Simulation summary

compound, system, method, remark, initial-state O 1s binding energy relative to the average for oxygen in the defect-free film [eV], initial-state O 1s core-level binding energy shift relative to the same atom in the defect-free structure [eV]
amorphous InGaZnO₄ generated with a cooling rate of 270 K/ps, "O atom (bonded to 1 In, 1 Ga and 1 Zn; 2.77 Å from the defect) at an O vacancy holding one H (charge +1; as H on metal; the missing O was bonded to 1 In, 1 Ga and 2 Zn; nearest metals Ga at 1.9 Å, Zn at 2.0 Å, In at 2.1 Å, Zn at 2.6 Å and Ga at 3.5 Å)", DFT-r2SCAN, "not checked against measurements; a learned potential made the glass; without the cell's charged background, about 0.2 eV higher per unit of positive charge; with the core hole its sign may differ", -0.60, -0.03